{"compound": "AuCLa₃", "space_group": "No. 12", "method": "r²SCAN", "elastic stiffness constant C11 [GPa]": 80.2, "elastic stiffness constant C12 [GPa]": 36.2, "elastic stiffness constant C13 [GPa]": 41.7, "elastic stiffness constant C22 [GPa]": 78.4, "elastic stiffness constant C23 [GPa]": 37.7, "elastic stiffness constant C33 [GPa]": 65.5}
{"compound": "GaInS₂", "space_group": "No. 15", "method": "r²SCAN+rVV10", "elastic stiffness constant C11 [GPa]": 42.5, "elastic stiffness constant C12 [GPa]": 9.6, "elastic stiffness constant C13 [GPa]": 30.9, "elastic stiffness constant C22 [GPa]": 38.8, "elastic stiffness constant C23 [GPa]": 17.5, "elastic stiffness constant C33 [GPa]": 76.1}